Simulation summary

Q: What does PBEsol give for the Al surface vacancy on CsCl-structured NiAl(211) with mixed Al–Ni termination (without surface reconstruction) (remark: not checked against measurements)?
A: The effective formation energy (stoichiometric bulk reference, 300 °C) is 0.74 eV.

Q: What does PBEsol give for the Rh vacancy on Si-terminated B20 RhSi(110) (bulk-terminated, minimum-surface-energy termination) (remark: not checked against measurements)?
A: The effective formation energy (stoichiometric bulk reference, 300 °C) is 0.80 eV.